First-principles data

When the reactant complex of the gas-phase abstraction Rh(MeCp)(chd) + O → Rh(cyclo[C(CH2)CHCHCHCH])(chd) + OH (triplet; chd: 1,3-cyclohexadiene) is calculated with r2SCAN-D4//ωB97X-D3(BJ) (remark: not checked against measurements), the H − H(separated reactants) at 298 K is -229.6 kJ mol⁻¹. We ran ωB97M-V//ωB97X-D3(BJ) on the reactant complex of the gas-phase protolysis MoO2(acac)2 + HCl → MoO2(acac)Cl + Hacac (singlet; Hacac: acetylacetone (enol), acac: acetylacetonate) (remark: not checked against measurements) and found that its H − H(separated reactants) at 298 K is -29.7 kJ mol⁻¹. When an intermediate of the gas-phase ligand exchange Rh(Me-amd)(CO)2 + AlCl3 → RhCl(CO)2 + Al(Me-amd)Cl2 (singlet, with both the old and the new bonds; Me-amd: N,N'-dimethylacetamidinate) is calculated with ωB97M-V//ωB97X-D3(BJ) (remark: not checked against measurements), the H − H(separated reactants) at 298 K is -186.6 kJ mol⁻¹. When the reactant adduct in the vapor-phase protolysis step BBr3 + HN(CH3)2 → BBr2N(CH3)2 + HBr (spin singlet) is calculated with ωB97M-V//ωB97X-D3(BJ) (remark: not checked against measurements), the H − H(separated reactants) at 298 K is -146.6 kJ mol⁻¹. When the reactant complex of the gas-phase ligand exchange Hf(N(CH3)2)4 + SiH2I2 → Hf(N(CH3)2)3I + SiH2IN(CH3)2 (spin singlet) is calculated with r2SCAN-D4//ωB97X-D3(BJ) (remark: not checked against measurements), the H − H(separated reactants) at 298 K is -38.5 kJ mol⁻¹. When the reactant complex of the gas-phase oxidative addition Rh(EtCp) + H2O → RhH(EtCp)(OH) (triplet) is calculated with PBE0-D3(BJ)//ωB97X-D3(BJ) (remark: not checked against measurements), the H − H(separated reactants) at 298 K is -55.2 kJ mol⁻¹. We ran ωB97M-V//ωB97X-D3(BJ) on the product complex of the gas-phase ligand exchange GeH2(CH3)2 + Al(CH3)3 → GeH(CH3)3 + AlH(CH3)2 (singlet) (remark: not checked against measurements) and found that its H − H(separated reactants) at 298 K is -19.1 kJ mol⁻¹. When an intermediate of the gas-phase ligand exchange Ta(N(CH3)2)5 + Al(CH3)3 → Ta(N(CH3)2)4(CH3) + Al(N(CH3)2)(CH3)2 (singlet state, after bond formation but before bond cleavage) is calculated with ωB97M-V//ωB97X-D3(BJ) (remark: not checked against measurements), the H − H(separated reactants) at 298 K is -84.9 kJ mol⁻¹. We ran PW6B95-D3(BJ)//ωB97X-D3(BJ) on the reactant complex of the gas-phase abstraction Ru(Me-amd)2(CO)2 + OH → Ru(CH3NC(CH2)NCH3)(Me-amd)(CO)2 + H2O (doublet; Me-amd: N,N'-dimethylacetamidinate) (remark: not checked against measurements) and found that its H − H(separated reactants) at 298 K is -38.5 kJ mol⁻¹. When the pre-reactive complex for gas-phase ligand exchange between RhF6 and SiH3N(CH3)2 to give Rh(N(CH3)2)F5 and SiH3F (total spin 3/2) is calculated with PBE0-D3(BJ)//ωB97X-D3(BJ) (remark: not checked against measurements), the H − H(separated reactants) at 298 K is -229.4 kJ mol⁻¹. We ran r2SCAN-D4//ωB97X-D3(BJ) on an intermediate of the gas-phase ligand exchange Hf(N(CH3)2)3Cp + BH3 → HfH(N(CH3)2)2Cp + BH2N(CH3)2 (singlet state, after bond formation but before bond cleavage) (remark: not checked against measurements) and found that its H − H(separated reactants) at 298 K is -194.3 kJ mol⁻¹. We ran PBE0-D3(BJ)//ωB97X-D3(BJ) on the reactant complex of the gas-phase ligand exchange ScH2Cl + SiH4 → ScH3 + SiH3Cl (singlet) (remark: not checked against measurements) and found that its H − H(separated reactants) at 298 K is -41.2 kJ mol⁻¹. We ran PBE0-D3(BJ)//ωB97X-D3(BJ) on the pre-reaction complex of the gas-phase ligand exchange GaH(C2H5)2 + AlH3 → GaH2(C2H5) + AlH2(C2H5) (spin singlet) (remark: not checked against measurements) and found that its H − H(separated reactants) at 298 K is -137.6 kJ mol⁻¹. When the product complex of the gas-phase abstraction Ti(N(CH3)2)2Cl2 + NH2 → Ti(CH3NCH2)(N(CH3)2)Cl2 + NH3 (2S+1 = 2) is calculated with PW6B95-D3(BJ)//ωB97X-D3(BJ) (remark: not checked against measurements), the H − H(separated reactants) at 298 K is -169.4 kJ mol⁻¹. We ran PBE0-D3(BJ)//ωB97X-D3(BJ) on the product complex of the gas-phase protolysis Ru(Me-amd)2(CO)2 + HCOOH → Ru(Me-amd)(HCOO)(CO)2 + HMe-amd (singlet; HMe-amd: N,N'-dimethylacetamidine, Me-amd: N,N'-dimethylacetamidinate) (remark: not checked against measurements) and found that its H − H(separated reactants) at 298 K is -100.2 kJ mol⁻¹. When an intermediate of the gas-phase ligand exchange Rh(CH2CHCH2)3 + Al(N(CH3)2)3 → Rh(CH2CHCH2)2(N(CH3)2) + Al(CH2CHCH2)(N(CH3)2)2 (singlet state, after bond formation but before bond cleavage) is calculated with r2SCAN-D4//ωB97X-D3(BJ) (remark: not checked against measurements), the H − H(separated reactants) at 298 K is -33.4 kJ mol⁻¹. We ran PW6B95-D3(BJ)//ωB97X-D3(BJ) on the product complex of the gas-phase silylation Ni(CH2CHCH2)Cp + Si2Cl6 → Ni(SiCl3)Cp + SiCl3CH2CHCH2 (spin singlet) (remark: not checked against measurements) and found that its H − H(separated reactants) at 298 K is -112.9 kJ mol⁻¹. When the product complex of the gas-phase ligand exchange RhCl(PF3)2 + SiH2I2 → RhI(PF3)2 + SiH2ClI (singlet) is calculated with ωB97M-V//ωB97X-D3(BJ) (remark: not checked against measurements), the H − H(separated reactants) at 298 K is -148.8 kJ mol⁻¹. When the reactant complex of the gas-phase oxidative addition Ru(Me-amd)2(CO) + SiH2Cl2 → Ru(Me-amd)2(SiH2Cl)Cl(CO) (singlet; Me-amd: N,N'-dimethylacetamidinate) is calculated with PW6B95-D3(BJ)//ωB97X-D3(BJ) (remark: not checked against measurements), the H − H(separated reactants) at 298 K is -129.9 kJ mol⁻¹. We ran PBE0-D3(BJ)//ωB97X-D3(BJ) on the reactant complex of the gas-phase reaction Ru(C2H5)Cp(CO) + Si(NH2)(OSiH3)3 → RuH(NHSi(OSiH3)3)(C2H5)Cp(CO) (singlet; second reactant: a molecular model of an amino group on oxide; surface modeled: silicon oxynitride) (remark: not checked against measurements) and found that its H − H(separated reactants) at 298 K is -52.1 kJ mol⁻¹. When the reactant complex of the gas-phase ligand exchange Ta(C2H5)F4 + Zn(C2H5)2 → Ta(C2H5)2F3 + Zn(C2H5)F (singlet) is calculated with r2SCAN-D4//ωB97X-D3(BJ) (remark: not checked against measurements), the H − H(separated reactants) at 298 K is -29.9 kJ mol⁻¹. When the reactant complex of the gas-phase insertion MoCp2Cl2 + SiH2 → Mo(SiH2Cl)Cp2Cl (spin singlet) is calculated with PW6B95-D3(BJ)//ωB97X-D3(BJ) (remark: not checked against measurements), the H − H(separated reactants) at 298 K is -113.7 kJ mol⁻¹. When the product complex for the gas-phase ligand-exchange reaction Ti(C2H5)Cl3 + Zn(C2H5)2 → Ti(C2H5)2Cl2 + Zn(C2H5)Cl (spin singlet) is calculated with PBE0-D3(BJ)//ωB97X-D3(BJ) (remark: not checked against measurements), the H − H(separated reactants) at 298 K is -46.0 kJ mol⁻¹. We ran ωB97M-V//ωB97X-D3(BJ) on the reactant complex of the gas-phase ligand exchange Sn(CH3)Cl + Al(CH3)3 → Sn(CH3)2 + Al(CH3)2Cl (singlet) (remark: not checked against measurements) and found that its H − H(separated reactants) at 298 K is -35.5 kJ mol⁻¹. When the reactant complex of the gas-phase protolysis Ir(CH2CHCHCH2)Cp + HCOOH → Ir(CH2CHCHCH2)(HCOO) + CpH (spin singlet) is calculated with PBE0-D3(BJ)//ωB97X-D3(BJ) (remark: not checked against measurements), the H − H(separated reactants) at 298 K is -40.1 kJ mol⁻¹. We ran PW6B95-D3(BJ)//ωB97X-D3(BJ) on the gas-phase complex formed between Zn(C2H5)2 and (CH3)3CNH2 before protolysis releases C2H6 and leaves Zn((CH3)3CNH)(C2H5) (spin singlet) (remark: not checked against measurements) and found that its H − H(separated reactants) at 298 K is -43.9 kJ mol⁻¹. When the product complex of the gas-phase protolysis Ir(acac)(CO)2 + CH3SH → Ir(CH3S)(CO)2 + Hacac (singlet; Hacac: acetylacetone (enol), acac: acetylacetonate) is calculated with PBE0-D3(BJ)//ωB97X-D3(BJ) (remark: not checked against measurements), the H − H(separated reactants) at 298 K is -16.0 kJ mol⁻¹. When the pre-reaction complex of the gas-phase ligand exchange WH2(O)Cl2 + AlH3 → WH3(O)Cl + AlH2Cl (spin singlet) is calculated with PW6B95-D3(BJ)//ωB97X-D3(BJ) (remark: not checked against measurements), the H − H(separated reactants) at 298 K is -133.9 kJ mol⁻¹. When the product complex of the gas-phase silylation Rh(Me-amd)(CO)2 + Si2H6 → Rh(SiH3)(CO)2 + SiH3N(C(CH3)(NCH3))(CH3) (singlet; Me-amd: N,N'-dimethylacetamidinate) is calculated with PW6B95-D3(BJ)//ωB97X-D3(BJ) (remark: not checked against measurements), the H − H(separated reactants) at 298 K is -93.7 kJ mol⁻¹. When an intermediate in the gas-phase ligand-exchange reaction Pt(CH2CHCH2)2 + BH3 → PtH(CH2CHCH2) + BH2CH2CHCH2 (singlet state, after bond formation but before bond cleavage) is calculated with r2SCAN-D4//ωB97X-D3(BJ) (remark: not checked against measurements), the H − H(separated reactants) at 298 K is -117.5 kJ mol⁻¹. We ran PBE0-D3(BJ)//ωB97X-D3(BJ) on the reactant complex of the gas-phase protolysis Nb((CH3)3CN)(N(CH3)2)3 + CH3CH(CH3)OH → Nb(CH3CH(CH3)O)((CH3)3CN)(N(CH3)2)2 + HN(CH3)2 (spin singlet) (remark: not checked against measurements) and found that its H − H(separated reactants) at 298 K is -33.7 kJ mol⁻¹. When the reactant complex of the gas-phase abstraction Ta(CH3)3Cl2 + F → Ta(CH2)(CH3)2Cl2 + HF (doublet) is calculated with PW6B95-D3(BJ)//ωB97X-D3(BJ) (remark: not checked against measurements), the H − H(separated reactants) at 298 K is -308.6 kJ mol⁻¹.